DFT results

DFT (r2SCAN) predicts that an O atom (bonded to 2 Ga and 1 Zn; 2.94 Å from the defect) at interstitial H (charge -1; as H on metal; nearest metals Ga at 1.7 Å, Zn at 1.7 Å, Zn at 3.4 Å, In at 3.6 Å and Zn at 3.6 Å) in amorphous InGaZnO4 of low density (4.75 g/cm³) (remark: not checked against measurements; a learned potential made the glass; usually not the lowest form at this charge; without the cell's charged background, about 0.2 eV higher per unit of positive charge; with the core hole its sign may differ) has an O 1s binding energy shift in the initial-state approximation, relative to the O mean in the pristine film of -0.36 eV and a defect-induced initial-state shift in the O 1s binding energy of the same atom of -0.61 eV.